Zr5AlC2 (space group P-6m2), neutral C vacancy (V_C), 32-atom cell / vdW-DF2 / DOS within ~0.4 eV of E_F: 0.716 states/eV per atom
Cu2SiSe3 (space group Imm2), Sb substituting for Se (Sb_Se) (next to 3 Cu and 1 Si), 1 in 15 / SOGGA / DOS within ~0.4 eV of E_F: 0.213 states/eV per atom
K2TaSnO6 (space group Fm-3m), Ge substituting for Sn (Ge_Sn), 1 in 4 / HSE06 hybrid DFT / DOS within ~0.4 eV of E_F: 0.390 states/eV per atom
Ta8Pb (space group I4/mmm) / DFT (PBEsol) / DOS within ~0.4 eV of E_F: 0.946 states/eV per atom
ScTiHf2Pd12 (space group I4/mmm) / vdW-DF2 / DOS within ~0.4 eV of E_F: 0.186 states/eV per atom
ordered ZrNbTa2Si0.5Ge1.5 (space group I4mm) / r2SCAN meta-GGA / DOS within ~0.4 eV of E_F: 0.405 states/eV per atom / ZrNbTa2Ge2–ZrNbTa2Si2 mixing energy (P4mm endmembers as reference): -3.921 meV per atom
W3ReS4Se4 (space group Pmm2), Te substituting for Se (Te_Se) (site 2 of 2), 1 in 8 / r2SCAN meta-GGA / DOS within ~0.4 eV of E_F: 0.182 states/eV per atom / degree of spin polarisation around E_F: 10.85 % / net μ_spin per cell: 0.938 μB / maximum site-projected spin moment: 0.351 μB
NbTi3O8 (space group C2/m), In substituting for Ti (In_Ti) (site 1 of 2), 1 in 12 / DFT-LDA / DOS within ~0.4 eV of E_F: 0.425 states/eV per atom